First-principles data

According to DFT (PBEsol), the (1 0 0) surface of RbNa2TaSe4 (space group I-42m, tetragonal) (thickness t = 11.3 Å) has a CBM depth below vacuum of 3.87 eV.
At the DFT (r2SCAN) level, InSbNb2O8 (space group C2, monoclinic) (remark: doubtful: the cell and its end members may not have kept one structure) shows an InNbO4–SbNbO4 mixing energy (C2/c endmembers as reference) of 22.42 meV/atom.
At the DFT (r2SCAN) level, a neutral Sb vacancy defect in Pd7InSb2 (space group I4/mmm, tetragonal) (30-atom supercell) shows a mean outward NN displacement Δr around the defect of -0.067 angstrom and a maximum change in position of a host atom of 0.161 angstrom.
At the DFT (PBEsol) level, Ag on the Mg site in MgAuF5 (space group P-1, triclinic) (1 in every 4 substituted) shows a net spin magnetic moment per cell of 1 μ_B and a maximum local spin moment of 0.533 μ_B.
According to sX-LDA, Fr3FeF6 (space group Fm-3m, cubic) has a magnetic moment per atom of 0.50 μ_B/atom.
According to hybrid DFT (HSE06), the (0 1 0) surface of SrWGaO5 (space group C2/c, monoclinic) (thickness t = 9.1 Å) has a calculated E_gap of 2.83 eV.
At the PET-OMat-S (machine-learned potential) level, Ru3Co2Cu (space group Amm2) shows a lowest optical-branch frequency at the BZ center (negative for an imaginary mode) of 96.45 1/cm.
According to hybrid DFT (HSE06), the (1 0 0) surface of TaNbSn (space group I4mm, tetragonal) (thickness t = 3.5 Å) has a calculated E_gap of 0.00 eV.
At the DFT (r2SCAN) level, Ge on the As site in In6P3As2Sb (space group P1, triclinic) (1 in every 6 substituted) shows a unit cell dimension a of 6.062 angstrom, a b of 7.455 angstrom, a c of 8.611 angstrom, an avg. dopant–NN distance (4 neighbors) of 2.596 angstrom and a volumetric strain based on volume per atom of 0.039 %.
At the DFT (r2SCAN) level, a neutral interstitial N atom in Mg8Rh2Au (space group P-1, triclinic) (33-atom supercell) shows a density of states within about 0.4 eV of the Fermi energy of 0.316 states/eV per atom.
At the DFT (r2SCAN) level, neutral antisite Ni on the Rh sublattice in Nb6RhNi (space group Pm-3, cubic) (32-atom supercell) shows a mean outward NN displacement Δr around the defect of -0.021 angstrom and a maximum change in position of a host atom of 0.023 angstrom.
According to DD-r²SCANH, Hg on the Cd site (next to 3 S and 1 Se) in Mg3Cd3S2Se4 (space group P3m1, trigonal) (1 in every 12 substituted) has a calculated largest energy gap near the Fermi level of 2.527 eV and a calculated energy of the lowest unoccupied state relative to the highest occupied state of 2.527 eV.
At the DFT (PBEsol) level, NbRuPt2 (space group P4/mmm, tetragonal) shows a unit cell dimension a of 3.846 angstrom and a c of 4.029 angstrom.
At the PET-OMAD-S (machine-learned potential) level, Te on the P site (9-fold site) in TiIrP (space group P31m, trigonal) (1 in every 9 substituted) shows a substitutional energy of 3.10 eV.
According to rMS-RPBEl, YRhSb (space group F-43m) has a density of states within about 0.4 eV of the Fermi energy of 0.893 states/eV per atom.
At the MACE-MPA-0 (machine-learned potential) level, Ni6Ge2Si (space group P-62m) shows a lowest optical-branch frequency at the BZ center (negative for an imaginary mode) of 100.2 1/cm.
At the HISS level, the (1 1 0) surface of Ti2NbC (space group C2/m, monoclinic) (thickness t = 10.3 Å) (remark: doubtful: it includes the strain energy of another functional's geometry) shows an E_surf of 2.46 J/m2.
According to hybrid DFT (HSE06), the (1 0 0) surface of ordered CdSn0.5Si0.5As2 (space group I-4, tetragonal) (thickness t = 12.0 Å) has a calculated E_gap of 1.27 eV.
At the hybrid DFT (HSE06) level, a neutral Br vacancy in a sheet of H3OBr (35-atom cell) (remark: doubtful) shows a CBM depth below vacuum of 2.87 eV.
At the optB88-vdW level, neutral antisite Ru on the As sublattice in ThCr2Si2-type BaRu2As2 (relative to the pure elements, supercell of 25 atoms) (remark: doubtful: it includes the strain energy of another functional's geometry) shows a defect formation enthalpy ΔHf of 3.55 eV.
According to DFT (r2SCAN), Ru on the Fe site in FeMnAl2 (space group P4/mmm, tetragonal) (1 in every 8 substituted) (remark: doubtful: the cells may be in different spin or electronic states, so their differences needn't come from the stated change) has a substitutional energy of -1.52 eV.
According to DFT (r2SCAN), Sc3RuCoAl3Ga (space group P-6, hexagonal) has a calculated E_gap of 0.00 eV.
According to MS0, RbHgBr3 (space group C2/m, monoclinic) (remark: doubtful: it includes the strain energy of another functional's geometry) has an E_f of -1.14 eV/atom.
According to vdW-DF2, the (110) surface of Nb4VMn5 (space group P4/mmm) (8.5 Å film) (remark: doubtful) has a WF of 4.81 eV.
At the LDA (VWN) level, MnFe2Si (space group Fm-3m, cubic) shows a density of states within about 0.4 eV of the Fermi energy of 0.878 states/eV per atom, a spin polarization around the Fermi energy of 79.42 % and a maximum local spin moment of 2.313 μ_B.
According to DFT (r2SCAN), CrP (space group I41md, tetragonal) has a density of states within about 0.2 eV of the Fermi energy of 0.873 states/eV per atom and a mean magnitude of the group velocity on the Fermi surface of 2.507 10⁵ m/s.
According to DFT (r2SCAN), the (001) surface of TiCoGa2 (space group Cmcm) (6.2 Å film) has a WF of 4.27 eV.
At the DFT (PBEsol) level, the (10-11) surface of Mg4Au2In (space group R-3m, rhombohedral) (thickness t = 11.9 Å) shows a WF of 3.80 eV.
At the BLYP level, CdSnPSb (space group Cc, monoclinic) shows a calculated energy of the lowest unoccupied state relative to the highest occupied state of 0.134 eV.
According to HSE06+D3, Ag2HfCl6 (space group P-31m, trigonal) has an average volume per atom of 26.3 Å³ per atom.
At the HSE06+SOC level, W on the In site (site 2 of 2) in gamma-InSe (1 in every 14 substituted) (remark: doubtful: the moment doesn't fit the electron count, so bands are partly filled on this k-mesh) shows a net spin magnetic moment per cell of 1.262 μ_B, a maximum local spin moment of 0.927 μ_B and a magnitude of the largest atomic orbital magnetic moment of 0.197 μ_B.
At the hybrid DFT (HSE06) level, the (10-10) surface of CaSb (space group P63/mmc, hexagonal) (thickness t = 8.2 Å) shows a calculated E_gap of 0.21 eV.